crystal  symmetry  case  method  remark  result
YScAu2Ge2  P3m1  silver substitutional on gold (7-fold site), 1 out of 8  BEEF-vdW  doubtful: it includes the strain energy of another functional's geometry  substitution energy 0.66 eV
Zr2CuAs4  P-4m2  neutral As vacancy (site 2 of 3), 28-atom cell, from the pure elements  HSE06 hybrid DFT  doubtful: it includes the strain energy of another functional's geometry  formation energy 0.48 eV